Calculated properties

MgCu4Sn-type LaMgNi4(110), LaMgNi2-terminated, with 2 Ni beneath and, on the other side, terminated by 2 Ni, with LaMgNi2 beneath by r2SCAN -> average surface energy 1.56 J m-2, tensile surface stress averaged over both faces and all in-plane directions 1.3 N/m
MgZnSe2 (magnesium zinc selenide) (Pmn21, No. 31), (010) slab, ZnSe-terminated, with ZnSe beneath and, on the other side, MgSe-terminated, with MgSe beneath by r2SCAN+rVV10 -> average surface energy 0.55 J m-2, position of filled surface states above the valence band edge 0.15 eV, tensile surface stress averaged over both faces and all in-plane directions 0.2 N/m
Hf3NbO (hafnium niobium oxide) (Pm-3m, No. 221), (100) slab, HfNb-terminated, with Hf2O beneath and, on the other side, Hf2O-terminated, with HfNb beneath by r2SCAN -> average surface energy 1.87 J m-2, tensile surface stress averaged over both faces and all in-plane directions 3.1 N/m
HfTi7N8 (Fm-3m), (110) surface, ending in Ti4N4 over HfTi3N4 and, on the other side, ending in HfTi3N4 over Ti4N4 by r2SCAN -> average surface energy 2.94 J m-2, tensile surface stress averaged over both faces and all in-plane directions 1.1 N/m
inverse perovskite InLa3N(100), LaIn-terminated, with La2N beneath and, on the other side, La2N-terminated, with LaIn beneath by r2SCAN+rVV10 -> average surface energy 1.04 J m-2, tensile surface stress averaged over both faces and all in-plane directions 1.2 N/m
TiRuP (titanium ruthenium phosphide) (P-62m, No. 189), (0001) slab, Ru3P2-terminated, with Ti3P beneath and, on the other side, Ti3P-terminated, with Ru3P2 beneath by r2SCAN -> average surface energy 2.48 J m-2, tensile surface stress averaged over both faces and all in-plane directions 0.7 N/m
Ni2O5P(103) (I41/amd, No. 141), O-terminated, with O beneath and, on the other side, O-terminated, with Ni and O beneath by r2SCAN -> average surface energy 1.29 J m-2, tensile surface stress averaged over both faces and all in-plane directions 1.2 N/m
BaGaN (barium gallium nitride) (C2/m, No. 12), (001) slab, N-terminated, with N beneath and, on the other side, Ba-terminated, with 2 Ga beneath by r2SCAN -> average surface energy 0.87 J m-2, tensile surface stress averaged over both faces and all in-plane directions -0.7 N/m
Tb4FeGa12 intermetallic (Im-3m, No. 229), (111) slab, terminated by 3 Ga, with Tb4Ga6 beneath and, on the other side, Fe-terminated, with 3 Ga beneath by r2SCAN -> average surface energy 1.17 J m-2, tensile surface stress averaged over both faces and all in-plane directions 1.8 N/m
D03 Ta3W(111) (Fm-3m, No. 225), Ta-terminated, with Ta and W beneath and, on the other side, Ta-terminated, with W beneath by r2SCAN -> average surface energy 3.22 J m-2, tensile surface stress averaged over both faces and all in-plane directions 2.0 N/m
Sr2Pd3Ge (strontium palladium germanide) (R-3m, No. 166), (0001) slab, Ge-terminated, with Sr beneath and, on the other side, Sr-terminated, with 3 Pd beneath by r2SCAN -> average surface energy 0.71 J m-2, tensile surface stress averaged over both faces and all in-plane directions 2.6 N/m
matteuccite (NaHSO4·H2O), (021) slab, Na-terminated, with 2 O beneath and, on the other side, H-terminated, with O beneath by r2SCAN -> average surface energy 0.30 J m-2, tensile surface stress averaged over both faces and all in-plane directions 0.5 N/m
Mn3Ge5 (manganese germanide) (P-4n2, No. 118), (103) slab, terminated by a half-occupied layer of Ge, with Ge, Ge and Mn3Ge beneath and, on the other side, terminated by a half-occupied layer of Ge, with Ge and Ge beneath by r2SCAN -> average surface energy 0.88 J m-2, tensile surface stress averaged over both faces and all in-plane directions 0.3 N/m
Ho3CrB7 (holmium chromium boride) (Cmcm, No. 63), (001) slab, Ho-terminated, with B beneath and, on the other side, B-terminated, with B and HoCrB beneath by r2SCAN -> average surface energy 2.57 J m-2, tensile surface stress averaged over both faces and all in-plane directions 1.9 N/m
ZrIn intermetallic (P4/mmm, No. 123), (001) slab, In-terminated, with Zr beneath and, on the other side, Zr-terminated, with In beneath by r2SCAN -> average surface energy 1.85 J m-2, tensile surface stress averaged over both faces and all in-plane directions 1.1 N/m
Ta3Mo3N4 (tantalum molybdenum nitride) (P4mm, No. 99), (001) slab, N-terminated, with Ta, Mo, Ta, N, N and Ta beneath and, on the other side, N-terminated, with Mo beneath by r2SCAN -> average surface energy 1.36 J m-2, tensile surface stress averaged over both faces and all in-plane directions 6.5 N/m
ZrCu4Ag intermetallic (F-43m, No. 216), (111) slab, Ag-terminated, with Cu beneath and, on the other side, terminated by 3 Cu, with Zr beneath by r2SCAN -> average surface energy 1.76 J m-2, tensile surface stress averaged over both faces and all in-plane directions 1.3 N/m
MAX-phase InNZr2(10-10), terminated by 2 N, with Zr2In beneath and, on the other side, Zr2In-terminated, with Zr2In beneath by r2SCAN -> average surface energy 1.77 J m-2, tensile surface stress averaged over both faces and all in-plane directions 0.2 N/m
AsC2GeV4(10-10) (P-6m2, No. 187), terminated by Ge (out of V2Ge), with 2 V (out of V2As) and 2 C beneath and, on the other side, terminated by As (out of V2As), with 2 V (out of V2Ge) and 2 C beneath by r2SCAN -> average surface energy 1.79 J m-2, tensile surface stress averaged over both faces and all in-plane directions 3.0 N/m
CdGaSbSe(01-18) (R3m, No. 160), CdGaSb-terminated, with Se beneath and, on the other side, Se-terminated, with CdGaSb beneath by r2SCAN+rVV10 -> average surface energy 0.56 J m-2, tensile surface stress averaged over both faces and all in-plane directions 0.4 N/m
Y3Mg2Au3In intermetallic (Amm2, No. 38), (010) slab, Au-terminated, with Y beneath and, on the other side, Mg-terminated, with YAuIn beneath by r2SCAN -> average surface energy 1.19 J m-2, tensile surface stress averaged over both faces and all in-plane directions 0.8 N/m
Y5Sb3 (yttrium antimonide) (P63/mcm, No. 193), (0001) slab, Y3Sb3-terminated, with 2 Y beneath and, on the other side, terminated by 2 Y, with Y3Sb3 beneath by r2SCAN+rVV10 -> average surface energy 1.07 J m-2, tensile surface stress averaged over both faces and all in-plane directions 1.1 N/m
ZnGeAsP (R3m), (10-11) surface, ending in half a plane of Ge over P and, on the other side, ending in half a plane of Ge over As by r2SCAN -> average surface energy 0.92 J m-2, tensile surface stress averaged over both faces and all in-plane directions 0.7 N/m
BFe6Ge2(11-20) (P-62m, No. 189), Fe-terminated, with 2 Fe and Ge2B beneath and, on the other side, Fe-terminated, with 2 Fe beneath by r2SCAN -> average surface energy 1.88 J m-2, tensile surface stress averaged over both faces and all in-plane directions 2.2 N/m
TiW7 intermetallic (P4/mmm, No. 123), (100) slab, TiW3-terminated, with 4 W beneath and, on the other side, terminated by 4 W, with TiW3 beneath by r2SCAN -> average surface energy 3.38 J m-2, tensile surface stress averaged over both faces and all in-plane directions 4.4 N/m
BaC2CaO6(11-22) (P321, No. 150), O-terminated, with 2 O, O, O and CaC beneath and, on the other side, O-terminated, with O, O and Ba3C2O4 beneath by r2SCAN -> average surface energy 0.55 J m-2, position of filled surface states above the valence band edge 0.83 eV, tensile surface stress averaged over both faces and all in-plane directions 0.1 N/m
In7GaO12 (indium gallium oxide) (C2/c, No. 15), (110) slab, InO2-terminated, with Ga2O2 beneath and, on the other side, InO3-terminated, with 2 In beneath by r2SCAN -> average surface energy 1.31 J m-2, position of filled surface states above the valence band edge 0.44 eV, tensile surface stress averaged over both faces and all in-plane directions 1.4 N/m
Zr4O (R-3), (01-12) surface, ending in 2 Zr over 2 Zr and 2 O and, on the other side, ending in 2 Zr over O by r2SCAN -> average surface energy 1.98 J m-2, tensile surface stress averaged over both faces and all in-plane directions 1.7 N/m
half-Heusler HfRhSb (F-43m), (111) surface, ending in Sb over Rh and, on the other side, ending in Hf over Rh by r2SCAN -> average surface energy 1.91 J m-2, tensile surface stress averaged over both faces and all in-plane directions 0.8 N/m
Mg2VRh5B2 (magnesium vanadium rhodium boride) (P4/mbm, No. 127), (310) slab, Mg-terminated, with Mg and B beneath and, on the other side, V2Rh2B2-terminated, with Mg beneath by r2SCAN -> average surface energy 2.16 J m-2, tensile surface stress averaged over both faces and all in-plane directions 0.9 N/m
MoB3 (molybdenum boride) (R-3m, No. 166), (0001) slab, Mo-terminated, with 3 B beneath and, on the other side, terminated by 3 B, with Mo beneath by r2SCAN -> average surface energy 3.83 J m-2, tensile surface stress averaged over both faces and all in-plane directions 1.0 N/m
HfCo2Si2 (hafnium cobalt silicide) (I4/mmm, No. 139), (001) slab, Hf-terminated, with Si beneath and, on the other side, Si-terminated, with 2 Co beneath by r2SCAN -> average surface energy 2.39 J m-2, tensile surface stress averaged over both faces and all in-plane directions -0.9 N/m